First-principles data

Compound; Space group; Theory; Refractive index n; Δn
trigonal Cs8Hf4SbF21; #156; r²SCAN, of the electrons alone; 1.663; 0.288
rhombohedral K2ScReO6; #166; r²SCAN, of the electrons alone, at long wavelengths; 2.082; 0.161